Relaxed structures from a DFT study of interstitial O near the interface of Al2O3 on GaN(0001)

They can include metastable forms and reference structures, such as a clean host or a free molecule. Learned potentials proposed many of the starting structures, and made any amorphous part.

A periodic cell (Al104Ga150H8N150O159, charge +1, net moment 1 μB), relaxed in HSE06:
571
Lattice="11.037 11.47 0 -11.92 11.47 0 -0.3313 -0.3754 23.6772" pbc="T T T"
N -3.63 5.499 0.039
N 0.79 10.089 0.036
N -4.06 16.969 0.041
N 0.35 21.559 0.038
N 2.525 4.006 0.081
N -0.531 4.786 0.124
N -3.18 13.927 0.112
N 8.289 13.924 0.108
N 2.078 15.475 0.074
N -0.969 16.257 0.121
N 0.335 1.685 0.187
N 4.748 6.267 0.162
N -4.52 8.557 0.151
N 6.959 8.556 0.152
N -7.577 9.367 0.184
N 3.9 9.366 0.182
N -5.383 11.644 0.234
N 6.09 11.642 0.23
N -0.109 13.158 0.193
N 4.298 17.738 0.165
N 1.68 7.063 0.26
N -1.44 7.836 0.288
N -2.326 10.891 0.281
N 9.153 10.889 0.28
N 1.237 18.534 0.252
N -1.878 19.304 0.29
Ga -1.012 2.997 0.739
Ga -8.936 10.628 0.738
Ga 2.541 10.628 0.736
Ga -6.762 12.955 0.669
Ga 4.71 12.954 0.665
Ga -9.762 13.66 0.688
Ga 1.712 13.666 0.696
Ga -4.564 15.209 0.668
Ga 6.9 15.207 0.657
Ga -7.602 15.942 0.739
Ga 3.861 15.941 0.742
Ga 1.224 5.243 0.783
Ga -1.919 6.013 0.774
Ga -4.936 6.755 0.761
Ga 3.485 7.576 0.806
Ga 0.336 8.364 0.822
Ga -5.815 9.831 0.823
Ga 5.664 9.827 0.82
Ga -0.516 11.34 0.795
Ga -3.622 12.203 0.847
Ga 7.851 12.195 0.841
Ga -1.446 14.481 0.766
Ga 0.778 16.714 0.796
Ga -2.345 17.475 0.798
Ga -5.364 18.221 0.766
Ga 3.032 19.047 0.812
Ga -0.103 19.828 0.83
Ga -0.957 22.803 0.793
Ga -2.801 9.089 0.877
Ga 8.682 9.083 0.879
N 2.11 2.199 2.664
N -0.989 2.96 2.71
N 4.312 4.495 2.705
N -1.887 6.024 2.744
N -4.961 6.792 2.725
N 6.529 6.79 2.729
N 3.44 7.564 2.747
N -8.941 10.628 2.707
N 2.535 10.621 2.705
N -0.527 11.374 2.739
N 10.951 11.38 2.74
N -6.738 12.915 2.663
N 4.735 12.912 2.658
N 1.667 13.673 2.669
N -1.418 14.445 2.718
N -4.522 15.202 2.671
N 6.942 15.198 2.664
N 3.856 15.963 2.707
N 0.782 16.737 2.739
N -2.309 17.489 2.75
N 1.217 5.261 2.758
N 0.347 8.335 2.76
N -2.759 9.091 2.805
N 8.721 9.095 2.804
N -5.834 9.858 2.761
N 5.644 9.854 2.758
N -3.634 12.163 2.775
N 7.84 12.159 2.771
N 2.987 19.039 2.75
N -0.092 19.807 2.766
Ga -0.572 4.743 3.244
Ga 0.358 1.695 3.347
Ga 2.568 3.962 3.325
Ga -3.667 5.497 3.337
Ga -8.486 12.406 3.342
Ga 2.983 12.407 3.337
Ga 8.261 13.949 3.348
Ga -6.273 14.685 3.325
Ga 5.182 14.685 3.322
Ga 4.305 17.746 3.347
Ga 4.767 6.277 3.353
Ga 1.678 7.068 3.36
Ga -1.423 7.813 3.377
Ga -4.529 8.571 3.398
Ga 6.956 8.57 3.4
Ga -7.613 9.36 3.367
Ga 3.867 9.362 3.364
Ga 0.792 10.117 3.401
Ga -2.302 10.887 3.393
Ga 9.176 10.884 3.393
Ga -5.413 11.658 3.364
Ga 6.056 11.655 3.356
Ga -0.091 13.17 3.354
Ga -3.191 13.956 3.364
Ga 2.098 15.448 3.354
Ga -0.981 16.222 3.383
Ga -4.078 16.972 3.355
Ga 1.224 18.517 3.389
Ga -1.864 19.275 3.386
Ga 0.353 21.584 3.398
O -0.619 4.726 5.243
N 0.352 1.717 5.316
N 2.548 3.978 5.292
N -3.656 5.506 5.292
N 4.76 6.291 5.311
N 1.663 7.042 5.317
N -1.405 7.79 5.336
N -4.511 8.583 5.342
N 6.968 8.59 5.344
N -7.614 9.36 5.319
N 3.862 9.355 5.316
N 0.781 10.091 5.349
N -2.292 10.874 5.341
N 9.188 10.89 5.343
N -5.401 11.651 5.314
N 6.066 11.652 5.306
N -8.499 12.416 5.307
N 2.974 12.401 5.298
N -0.095 13.157 5.312
N -3.174 13.936 5.319
N 8.277 13.943 5.308
N -6.27 14.692 5.286
N 5.185 14.691 5.285
N 2.088 15.452 5.314
N -0.979 16.219 5.336
N -4.069 16.989 5.308
N 4.3 17.759 5.301
N 1.215 18.516 5.337
N -1.858 19.282 5.337
N 0.343 21.585 5.344
Ga 1.232 5.254 5.797
Ga 4.34 4.501 5.925
Ga -4.982 6.801 5.941
Ga -6.728 12.918 5.95
Ga 4.732 12.914 5.944
Ga -4.5 15.208 5.944
Ga 6.934 15.201 5.949
Ga 3.857 15.969 5.921
Ga 2.978 19.042 5.948
Ga -0.084 -0.086 5.997
Ga 2.114 2.209 5.994
Ga -1.019 2.87 5.991
Ga -1.968 6.079 5.974
Ga 6.539 6.797 5.954
Ga 3.447 7.571 5.955
Ga 0.353 8.313 6.006
Ga -2.737 9.096 5.974
Ga 8.748 9.093 5.973
Ga -5.846 9.871 5.955
Ga 5.634 9.868 5.952
Ga -8.932 10.633 5.974
Ga 2.543 10.627 5.975
Ga -0.529 11.384 5.989
Ga 7.829 12.135 5.954
Ga -3.628 12.151 5.957
Ga 1.658 13.67 5.971
Ga -1.407 14.432 5.974
Ga 0.778 16.733 5.985
Ga -2.306 17.496 5.964
Ga -0.1 19.795 5.986
N 0.669 5.113 7.603
N -1.045 2.876 7.918
N -4.095 3.733 7.896
N -2.006 6.05 7.892
N -4.992 6.829 7.881
N 6.563 6.82 7.897
N -8.071 7.584 7.895
N 3.492 7.62 7.899
N -2.706 9.083 7.921
N -5.846 9.881 7.9
N 5.652 9.89 7.896
N -8.943 10.634 7.921
N 2.534 10.628 7.925
N -0.515 11.374 7.944
N -3.618 12.137 7.909
N 7.831 12.112 7.902
N -6.735 12.922 7.898
N 4.725 12.916 7.89
N 1.654 13.671 7.931
N -1.384 14.422 7.934
N -4.456 15.209 7.891
N -7.503 15.974 7.861
N 3.856 15.984 7.864
N -2.3 17.497 7.913
N -0.095 19.795 7.939
N -3.144 20.568 7.921
N -0.064 -0.077 7.951
N 2.112 2.23 7.955
N 0.368 8.291 7.96
N 0.774 16.736 7.955
Ga -6.748 6.306 8.49
Ga 4.799 6.307 8.507
Ga -4.504 8.617 8.512
Ga 6.993 8.623 8.517
Ga -7.615 9.365 8.539
Ga 3.903 9.404 8.547
Ga -3.155 13.916 8.539
Ga 8.222 13.874 8.549
Ga -6.206 14.691 8.507
Ga 5.162 14.7 8.503
Ga 2.118 15.451 8.542
Ga -0.891 4.67 8.596
N 1.573 5.343 8.571
Ga -3.742 5.537 8.566
Ga -1.412 7.78 8.6
Ga -10.684 10.089 8.618
Ga 0.787 10.099 8.62
Ga -2.281 10.876 8.577
Ga 9.201 10.883 8.578
Ga -5.397 11.667 8.55
Ga 6.059 11.669 8.556
Ga -8.485 12.389 8.595
Ga 2.974 12.405 8.585
Ga -0.088 13.14 8.63
Ga -1.011 16.22 8.578
Ga -4.058 17.001 8.56
Ga 1.225 18.532 8.576
Ga -1.849 19.263 8.585
Ga 0.356 1.685 8.651
Ga 2.808 3.881 8.681
Ga 1.804 7.248 8.723
N -6.706 6.321 10.411
N 4.799 6.326 10.431
N -4.485 8.664 10.441
N 7.002 8.677 10.448
N -6.247 14.727 10.428
N 5.18 14.728 10.425
N -2.753 2.45 10.474
N -0.663 4.733 10.512
N -3.688 5.536 10.518
N -1.399 7.748 10.545
N -7.621 9.376 10.478
N 3.874 9.395 10.486
N -2.253 10.882 10.52
N 9.227 10.896 10.524
N -5.417 11.714 10.492
N 6.048 11.727 10.5
N -8.507 12.39 10.546
N 2.957 12.403 10.537
N -3.159 13.922 10.473
N 2.155 15.451 10.502
N -4.09 17.006 10.521
N -1.842 19.229 10.538
N 0.36 1.655 10.638
N 2.695 3.932 10.609
N -10.668 10.026 10.582
N 0.805 10.034 10.579
N -0.09 13.11 10.625
N -1.039 16.218 10.552
N 1.255 18.505 10.558
N 1.74 7.111 10.665
Ga 1.232 5.219 10.822
Ga 0.783 16.693 11.007
Ga -4.1 3.719 11.053
Ga -4.98 6.877 11.077
Ga 6.536 6.88 11.079
Ga -7.992 7.591 11.087
Ga 3.535 7.614 11.138
Ga -2.702 9.108 11.092
Ga 8.787 9.117 11.095
Ga -5.84 9.923 11.056
Ga 5.649 9.934 11.073
Ga -1.434 14.404 11.146
Ga -4.496 15.188 11.061
Ga -7.48 16.028 11.127
Ga 3.929 16.029 11.075
Ga -1.016 2.926 11.152
Ga -8.929 10.613 11.218
Ga 2.545 10.622 11.211
Ga -3.627 12.142 11.167
Ga 7.838 12.14 11.177
Ga -6.747 12.993 11.156
Ga 4.704 12.995 11.168
Ga 1.684 13.69 11.207
Ga -1.961 6.022 11.279
Ga 0.338 8.265 11.297
Ga -11.979 11.281 11.301
Ga -0.507 11.28 11.299
Ga -9.769 13.673 11.264
Ga -2.374 17.497 11.276
Ga -0.098 19.713 11.257
O 1.03 5.029 12.729
H -3.586 12.099 12.706
H 7.875 12.096 12.714
O -4.887 7.399 12.834
O 6.618 7.403 12.84
O 0.655 16.511 12.837
O -7.588 7.513 12.884
O 3.937 7.522 12.919
O -2.396 8.969 12.919
O -6.135 9.996 12.871
O 5.353 10.006 12.886
O -7.078 13.401 12.921
O 4.355 13.412 12.936
O -4.581 14.837 12.879
O 6.867 14.843 12.871
O 4.319 16.25 12.919
O -2.821 20.445 12.922
O 1.401 13.94 13.045
O -7.092 16.258 12.957
O 1.824 2.453 13.089
O -1.105 3.005 13.072
O -2.452 6.14 13.129
O -0.239 10.712 13.092
O 2.566 10.837 13.096
O -8.909 10.854 13.104
O -1.516 14.478 13.082
O -2.868 17.612 13.136
O -0.673 22.199 13.097
O 0.217 7.869 13.183
O -0.204 19.335 13.167
Al -3.329 7.683 13.668
Al 5.156 14.777 13.747
Al -3.746 19.155 13.674
Al 0.489 3.62 13.762
Al -6.174 8.386 13.807
Al 5.333 8.396 13.825
Al -6.304 14.761 13.754
Al 0.073 15.069 13.793
Al -2.769 2.906 13.891
Al 4.064 6.078 13.933
Al 0.846 6.357 13.867
Al -7.294 10.893 13.93
Al 4.174 10.891 13.943
Al -3.182 14.372 13.891
Al 3.592 17.549 13.916
Al 0.397 17.856 13.944
Al -0.903 9.21 14.077
Al -1.331 20.694 14.07
Al 1.135 11.145 14.312
Al -10.34 11.162 14.322
Al 2.398 13.873 14.533
Al -9.129 13.896 14.594
O 2.431 6.174 14.717
O -0.286 5.241 14.792
O -3.266 12.801 14.754
O 8.21 12.803 14.75
O -0.727 16.707 14.83
O 1.992 17.675 14.757
Al -2.138 5.743 14.91
O -4.506 8.626 14.854
O 6.984 8.626 14.861
Al -2.578 17.208 14.918
O -7.214 9.427 14.971
O 4.274 9.428 14.981
O -6.4 11.95 15.013
O 5.087 11.95 15.01
O -7.809 15.05 15.008
O 3.683 15.057 15.002
O -6.389 6.868 15.056
O 5.097 6.869 15.088
O -1.849 7.627 15.1
O -2.276 19.096 15.106
O 0.411 0.798 15.187
O -2.501 4.026 15.18
O 0.709 9.638 15.238
O -2.03 10.251 15.219
O 9.451 10.253 15.216
O 2.597 12.22 15.222
O -0.025 12.262 15.173
O -5.266 14.449 15.234
O 6.221 14.45 15.22
O -2.943 15.492 15.186
O 0.27 21.112 15.238
O -8.903 12.239 15.251
O 1.305 3.185 15.377
Al -1.773 11.977 15.371
Al 9.699 11.979 15.373
O 0.915 14.62 15.36
Al -4.901 12.642 15.589
Al 6.58 12.644 15.59
O -3.949 5.946 15.666
O -4.383 17.416 15.672
Al -3.509 9.639 15.941
Al 7.976 9.645 15.946
Al -4.973 7.327 16.124
Al 6.518 7.329 16.14
Al -4.014 4.226 16.29
Al -4.453 15.695 16.294
Al 2.426 6.479 16.474
O -4.225 11.092 16.548
Al -7.428 12.314 16.502
Al 4.056 12.31 16.499
Al 1.984 17.966 16.506
Al -0.145 5.043 16.596
O 7.261 11.098 16.554
Al 0.185 13.45 16.636
Al -0.595 16.54 16.632
Al 0.602 1.977 16.651
Al -7.405 9.162 16.658
Al 4.073 9.153 16.665
Al -7.566 15.428 16.734
Al 3.902 15.428 16.73
O -8.89 8.223 16.839
O 2.587 8.207 16.823
O -1.589 12.92 16.839
O -1.165 1.438 16.851
O -1.73 5.815 16.948
O 0.763 6.465 16.886
Al 0.98 9.089 16.882
O 0.309 17.974 16.89
Al 0.535 20.569 16.889
Al -1.862 7.597 17.018
O -2.183 17.296 16.965
Al -2.297 19.078 17.023
O -3.506 8.277 17.084
O 7.978 8.281 17.089
O -5.775 12.902 17.203
O 5.705 12.904 17.201
O -6.151 8.056 17.35
O -8.108 13.84 17.295
O 3.372 13.835 17.286
O 3.238 5.218 17.405
O 5.335 8.064 17.362
O -0.706 8.881 17.432
O -5.993 15.987 17.379
O 5.478 15.987 17.369
O 2.788 16.686 17.413
O -1.151 20.37 17.439
O -0.038 3.554 17.525
O -7.505 10.754 17.46
O 3.971 10.751 17.46
O -0.445 15.032 17.511
O -2.976 3.823 17.774
O -3.411 15.292 17.776
Al -1.921 2.463 18.035
Al -2.361 13.928 18.026
Al -4.775 11.83 18.07
Al 6.704 11.835 18.074
O -10.427 12.876 18.134
O 1.066 12.871 18.124
O 1.547 9.848 18.469
O -9.929 9.857 18.476
Al -2.413 5.353 18.694
O -3.425 12.649 18.749
Al -2.857 16.828 18.7
O 8.046 12.658 18.763
O -1.785 7.199 18.993
Al -8.625 13.797 18.981
Al 2.844 13.791 18.968
O -2.222 18.69 19.003
Al -6.413 7.683 19.064
Al 5.064 7.683 19.071
Al -1.202 9.314 19.104
Al -1.65 20.776 19.118
O -5.573 10.792 19.247
O 5.902 10.795 19.248
Al 1.089 11.447 19.201
Al -10.396 11.45 19.209
Al -6.031 16.112 19.203
Al 5.445 16.11 19.194
O -0.634 11.027 19.298
O -1.079 22.492 19.316
Al 0.303 3.463 19.39
O 2.128 3.684 19.356
Al 2.921 5.327 19.365
O -6.834 6.016 19.421
O 4.642 6.016 19.426
O -7.739 8.816 19.427
O 3.735 8.814 19.428
O -2.793 10.116 19.368
O 8.679 10.121 19.371
Al -7.393 10.654 19.355
Al 4.085 10.653 19.355
Al -0.137 14.941 19.384
O 1.687 15.151 19.356
Al 2.484 16.792 19.373
O -0.927 2.196 19.515
O -0.785 4.947 19.487
O 1.662 6.645 19.461
O -1.364 13.67 19.502
O -1.216 16.431 19.457
O 1.227 18.117 19.459
O -8.533 12.075 19.602
O 2.944 12.072 19.599
O -3.947 5.2 19.706
Al 1.93 8.447 19.65
Al -2.062 11.974 19.679
Al 9.412 11.971 19.682
O -7.117 14.748 19.679
O 4.356 14.75 19.672
O -4.386 16.676 19.709
Al 1.494 19.92 19.651
Al -0.205 6.663 19.815
Al -0.641 18.138 19.818
O -4.991 8.101 19.944
O 6.487 8.102 19.948
Al -4.367 9.689 19.868
Al 7.106 9.692 19.871
O 0.099 8.503 20.079
O -0.333 19.974 20.084
O -10.344 11.19 21.139
O 1.131 11.187 21.132
O 0.535 3.618 21.321
O 3.04 5.139 21.303
O -7.506 10.624 21.322
O 3.968 10.623 21.321
O 6.28 13.57 21.349
O 0.089 15.094 21.311
O 2.6 16.607 21.301
O -2.604 12.102 21.411
O 8.869 12.1 21.416
O -5.19 13.568 21.351
O -9.446 8.653 21.471
O 2.027 8.651 21.47
O 2.955 13.754 21.549
Al 4.786 14.418 21.548
O -6.116 16.246 21.533
O 5.357 16.246 21.534
O -2.525 3.858 21.593
Al -3.885 5.13 21.639
O -0.699 6.326 21.564
O -4.239 9.757 21.638
O 7.235 9.759 21.641
O -8.519 13.756 21.552
Al -6.683 14.417 21.554
O -2.962 15.329 21.587
Al -4.32 16.602 21.649
O -1.143 17.79 21.559
O -3.464 6.92 21.729
O -6.655 7.645 21.748
O 4.822 7.646 21.746
O -1.453 9.266 21.75
Al -8.759 11.926 21.669
Al 2.714 11.926 21.669
O -3.905 18.392 21.73
O -1.895 20.732 21.747
Al 0.468 9.594 21.761
Al 0.03 21.063 21.763
Al 2.235 3.646 21.859
Al -0.878 4.524 21.895
Al -4.854 8.07 21.887
Al 6.626 8.07 21.889
Al -3.577 13.607 21.901
Al 7.894 13.604 21.894
Al 1.788 15.114 21.858
Al -1.317 15.991 21.912
Al 4.476 5.898 21.973
Al -7.82 9.007 22.004
Al 3.654 9.006 22
Al 4.03 17.368 21.978
Al -1.857 7.531 22.136
Al -2.718 10.479 22.137
Al 8.761 10.475 22.136
Al -2.296 18.996 22.141
H -0.015 1.282 22.845
H 1.344 6.713 22.918
H -5.679 11.237 22.892
H 5.794 11.234 22.889
H -0.463 12.762 22.851
H 0.9 18.186 22.912
N -8.829 11.982 23.65
N 2.644 11.982 23.648
N 4.807 14.336 23.65
N -6.661 14.336 23.653
